Computed values

* amorphous As43Te57: r2SCAN with HSE06's shift (remark: a learned potential made the glass; this method failed a lab check: Tauc gap, between like materials) calculated Tauc gap 0.741 eV